DFT results

With r²SCAN + T-matrix and Boltzmann transport, we obtain for a B-for-In substitution (BIn) in GaInZnO₄ (R3m) (ordered structure, neutral defect, B relaxed off-site, resembling an interstitial–vacancy pair, defect concentration 1×10²⁰ cm⁻³) (remark: this method missed its lab check; the real, disordered material conducts heat much less well) a lattice thermal conductivity at 300 K (along c) of 13.5 W/(m K). Calculations on the band of the symmetric Si-Cl stretch of Cl bonded to Si (mixed with the Ge-Si stretch of Si bonded to three Cl and Ge; the higher in wavenumber of 2 such; one mode per cell) at the reacting site after the step SiHCl3(g) → SiCl3* + H* (at the two atoms of one dimer (bare Si and bare Ge)) on clean Si(001)-(2×1) surface (supercell cross-section 2.4 nm²) with PBEsol (remark: the product may have lower forms) yield a harmonic wavenumber of 499 cm-1. Calculations on Cu(cyclo[CCHCHCHCH]) adsorbed on Al/Cu-terminated η2-CuAl(001) (axes b < c < a) with rev-vdW-DF2 yield a net Bader charge on the adsorbate of -1.23 e, a work function change on adsorption (one adsorbate per 1.23 nm²) of 0.00 eV and a highest harmonic wavenumber of the adsorbate of 3143 cm-1. Calculations on a Cl atom (in Cl3Ti; bonded to Ti, and to Zr of the surface; Cl-Ti 2.36 Å, Cl-surface Zr 2.72 Å) of the adsorbed product of the step O-H* + TiCl4 → O-TiCl3* + HCl on (1̄11)-oriented monoclinic ZrO₂ after surface hydroxylation (4.5 × 10¹⁴ OH/cm² in bridging sites) (adsorbed at an areal density of 0.75/nm²) with HSE06 ΔSCF on r²SCAN+rVV10 geometries (remark: its lab check passed, but had no case like this; the product may have lower forms) yield a core-level Cl 2p3/2 binding energy (from the vacuum level of the adsorbate-free surface, calibrated to one measured line) of 203.96 eV.